[HSE06 on r²SCAN geometries] amorphous In-Ga-Zn-O (In:Ga:Zn = 1:4:1), O atom (bonded to 3 Ga; 3.36 Å from the defect) at an O vacancy with one H 2.0 Å away (charge -1; as H on metal; the missing O was bonded to 1 In and 2 Ga; the metals nearest to the vacant site are Ga at 1.5 Å, In at 1.6 Å, Ga at 2.3 Å, Ga at 3.3 Å and Zn at 3.6 Å) (remark: such values missed their lab check; a learned potential made the glass; metals trap two of the electrons, and in HSE06 such forms are almost never as stable as charge +1): nuclear quadrupole coupling constant C_Q of ¹⁷O = 5.55 MHz
[LAK on r²SCAN geometries] amorphous In-Ga-O with In:Ga = 2:1, O atom (neighbours Ga at 1.92 Å (which has 4 O), Ga at 2.02 Å (4 O), In at 2.32 Å (6 O), In at 2.41 Å (7 O); 2.63 Å from the defect) at an O vacancy with one H 4.4 Å away (charge +1; as H on metal; the missing O was bonded to 1 In and 2 Ga; the metals nearest to the vacant site are Ga at 2.1 Å, Ga at 2.5 Å, In at 2.7 Å, In at 3.1 Å and Ga at 3.2 Å) (remark: such values missed their lab check; a learned potential made the glass; the sign means little, as η is near 1): nuclear quadrupole coupling constant C_Q of ¹⁷O = 2.69 MHz, asymmetry parameter of the nuclear quadrupole interaction = 0.81
[HSE06 on r²SCAN geometries] amorphous In-Zn-O with In:Zn = 1:2, O atom (bonded to 2 In and 2 Zn; 3.02 Å from the defect) at an O vacancy (charge +2; the missing O was bonded to 1 In and 3 Zn; nearest metals Zn at 2.5 Å, In at 2.8 Å, Zn at 2.9 Å, Zn at 3.0 Å and Zn at 3.1 Å) (remark: such values missed their lab check; a learned potential made the glass): nuclear quadrupole coupling constant C_Q of ¹⁷O = 2.55 MHz
[r²SCAN] amorphous In-Ga-Zn oxide (In:Ga:Zn = 2:3:1), O atom (bonded to 3 In; to 3 In and 1 Zn without the defect; 2.85 Å from the defect) at an O vacancy (charge +2; the missing O was bonded to 2 In, 1 Ga and 1 Zn; nearest metals In at 2.3 Å, In at 2.6 Å, Zn at 2.7 Å, Ga at 2.7 Å and In at 3.4 Å) (remark: such values missed their lab check; a learned potential made the glass): nuclear quadrupole coupling constant C_Q of ¹⁷O = 4.44 MHz, asymmetry parameter of the nuclear quadrupole interaction = 0.42
[r²SCAN] amorphous In-Ga-Zn-O (In:Ga:Zn = 3:2:1), O atom (bonded to 1 In, 1 Ga and 2 Zn; 2.87 Å from the defect) at an O vacancy (charge 0; the missing O was bonded to 1 In, 1 Ga and 2 Zn; nearest metals Ga at 1.7 Å, Zn at 2.0 Å, In at 2.4 Å, Zn at 2.5 Å and Ga at 3.2 Å) (remark: such values missed their lab check; a learned potential made the glass): nuclear quadrupole coupling constant C_Q of ¹⁷O = -2.00 MHz, asymmetry parameter of the nuclear quadrupole interaction = 0.83
[r²SCAN] amorphous Ga-Zn oxide (Ga:Zn = 5:1), O atom (of a hydroxyl; neighbours Ga at 1.92 Å (which has 5 O), Ga at 2.17 Å (5 O); H at 0.970 Å; 0.97 Å from the defect) at interstitial H (charge -1; as a hydroxyl; nearest metals Ga at 2.3 Å, Ga at 2.3 Å, Zn at 3.0 Å, Ga at 3.0 Å and Ga at 3.1 Å) (remark: such values missed their lab check; a learned potential made the glass; the structure isn't a minimum in HSE06; metals trap two of the electrons): nuclear quadrupole coupling constant C_Q of ¹⁷O = 6.32 MHz, asymmetry parameter of the nuclear quadrupole interaction = 0.76
[LAK on r²SCAN geometries] amorphous Ga-Zn-O with Ga:Zn = 1:1, O atom (bonded to 2 Ga and 2 Zn; to 1 Ga and 3 Zn without the defect; 3.33 Å from the defect) at interstitial H (charge +1; as a hydroxyl; nearest metals Zn at 2.5 Å, Ga at 2.5 Å, Ga at 2.5 Å, Ga at 2.6 Å and Zn at 2.8 Å) (remark: such values missed their lab check; a learned potential made the glass; includes a lasting rearrangement of the glass): nuclear quadrupole coupling constant C_Q of ¹⁷O = 2.78 MHz
[HSE06 on r²SCAN geometries] amorphous In-Ga-Zn-O (In:Ga:Zn = 1:1:2), O atom (bonded to 2 Ga and 1 Zn; 3.38 Å from the defect) at interstitial H (charge -1; as H on metal; nearest metals Zn at 1.7 Å, Ga at 1.7 Å, Zn at 2.6 Å, Ga at 3.2 Å and In at 3.3 Å) (remark: such values missed their lab check; a learned potential made the glass; usually not the lowest form at this charge; includes a lasting rearrangement of the glass): nuclear quadrupole coupling constant C_Q of ¹⁷O = 4.00 MHz
[HSE06 on r²SCAN geometries] amorphous In-Ga oxide (In:Ga = 1:2), O atom (bonded to 1 In and 2 Ga at 1.82 to 2.12 Å) (the higher in coupling of 2 such), defect-free, quenched sample 6 (remark: such values missed their lab check; a learned potential made the glass): nuclear quadrupole coupling constant C_Q of ¹⁷O = 5.43 MHz
[r²SCAN] amorphous In-Zn oxide (In:Zn = 2:1), O atom (bonded to 3 In and 1 Zn; 3.73 Å from the defect) at an O vacancy holding one H (charge +1; as H on metal; the missing O was bonded to 4 In; nearest metals In at 1.9 Å, In at 2.4 Å, In at 2.4 Å, In at 2.8 Å and Zn at 3.5 Å) (remark: such values missed their lab check; a learned potential made the glass): nuclear quadrupole coupling constant C_Q of ¹⁷O = -1.83 MHz, asymmetry parameter of the nuclear quadrupole interaction = 0.87
[r²SCAN] amorphous phase of InGaZnO₄ (3 K/ps quench), O atom (bonded to 2 In and 1 Ga; 3.02 Å from the defect) at an O vacancy (charge 0; the missing O was bonded to 2 In and 2 Zn; nearest metals In at 1.9 Å, In at 1.9 Å, Zn at 2.2 Å, Zn at 2.3 Å and Ga at 3.4 Å) (remark: such values missed their lab check; a learned potential made the glass): nuclear quadrupole coupling constant C_Q of ¹⁷O = 5.07 MHz, asymmetry parameter of the nuclear quadrupole interaction = 0.35
[HSE06 on r²SCAN geometries] amorphous Ga-Zn-O with Ga:Zn = 2:1, O atom (bonded to 2 Ga and 1 Zn; 1.71 Å from the defect) at interstitial H (charge -1; as a hydroxyl; nearest metals Ga at 2.5 Å, Zn at 2.5 Å, Zn at 2.5 Å, Zn at 2.6 Å and Ga at 2.7 Å) (remark: such values missed their lab check; a learned potential made the glass; metals trap two of the electrons; includes a lasting rearrangement of the glass): nuclear quadrupole coupling constant C_Q of ¹⁷O = 4.74 MHz
[r²SCAN] amorphous In-Ga-Zn oxide (In:Ga:Zn = 2:1:3), O atom (bonded to 1 In and 2 Zn; to 1 In and 3 Zn without the defect; 2.04 Å from the defect) at an O vacancy (charge +2; the missing O was bonded to 2 In and 2 Zn; nearest metals Zn at 2.1 Å, In at 2.3 Å, In at 2.3 Å, Zn at 2.4 Å and Zn at 3.5 Å) (remark: such values missed their lab check; a learned potential made the glass): nuclear quadrupole coupling constant C_Q of ¹⁷O = 2.11 MHz, asymmetry parameter of the nuclear quadrupole interaction = 0.53
[LAK on r²SCAN geometries] amorphous Ga-Zn-O with Ga:Zn = 1:2, O atom (bonded to 3 Ga; 3.53 Å from the defect) at interstitial H (charge +1; as a hydroxyl; nearest metals Ga at 2.4 Å, Zn at 2.5 Å, Zn at 2.5 Å, Zn at 2.7 Å and Zn at 2.7 Å) (remark: such values missed their lab check; a learned potential made the glass; includes a lasting rearrangement of the glass): nuclear quadrupole coupling constant C_Q of ¹⁷O = 4.89 MHz
[r²SCAN] amorphous In-Ga-Zn-O (In:Ga:Zn = 1:2:1), O atom (bonded to 1 Ga and 2 Zn; 2.95 Å from the defect) at interstitial H (charge -1; as a hydroxyl; nearest metals Zn at 2.3 Å, Zn at 2.4 Å, Zn at 2.6 Å, Ga at 2.8 Å and Ga at 3.5 Å) (remark: such values missed their lab check; a learned potential made the glass; metals trap two of the electrons, and in HSE06 such forms are almost never as stable as charge +1; includes a lasting rearrangement of the glass; the sign means little, as η is near 1): nuclear quadrupole coupling constant C_Q of ¹⁷O = 3.72 MHz, asymmetry parameter of the nuclear quadrupole interaction = 0.91
[HSE06 on r²SCAN geometries] amorphous In-Zn-O with In:Zn = 5:1, O atom (bonded to 2 In and 1 Zn at 1.89 to 2.12 Å), quenched sample no. 4, free of defects (remark: such values missed their lab check; a learned potential made the glass): nuclear quadrupole coupling constant C_Q of ¹⁷O = 6.66 MHz
[r²SCAN] amorphous In-Ga-O with In:Ga = 1:5, O atom (bonded to 1 In and 3 Ga; 2.82 Å from the defect) at an O vacancy (charge 0; the missing O was bonded to 3 Ga; nearest metals Ga at 1.5 Å, Ga at 2.0 Å, Ga at 2.1 Å, In at 3.5 Å and Ga at 3.7 Å) (remark: such values missed their lab check; a learned potential made the glass): nuclear quadrupole coupling constant C_Q of ¹⁷O = 4.30 MHz, asymmetry parameter of the nuclear quadrupole interaction = 0.85
[r²SCAN] amorphous In-Ga-Zn-O (In:Ga:Zn = 3:1:1), O atom (bonded to 2 In and 1 Zn; 2.79 Å from the defect) at an O vacancy (charge +2; the missing O was bonded to 3 In and 1 Zn; nearest metals In at 2.5 Å, In at 2.6 Å, Zn at 2.7 Å, In at 2.9 Å and In at 3.4 Å) (remark: such values missed their lab check; a learned potential made the glass): nuclear quadrupole coupling constant C_Q of ¹⁷O = 2.87 MHz, asymmetry parameter of the nuclear quadrupole interaction = 0.52
[HSE06 on r²SCAN geometries] amorphous In-Ga-Zn-O (In:Ga:Zn = 2:1:2), O atom (bonded to 1 In and 3 Zn; 3.92 Å from the defect) at interstitial H (charge -1; as a hydroxyl; nearest metals Zn at 2.4 Å, In at 2.5 Å, Zn at 2.6 Å, Zn at 3.0 Å and In at 3.0 Å) (remark: such values missed their lab check; a learned potential made the glass; it may ionize in a larger cell; metals trap two of the electrons, and in HSE06 such forms are almost never as stable as charge +1; includes a lasting rearrangement of the glass): nuclear quadrupole coupling constant C_Q of ¹⁷O = -1.17 MHz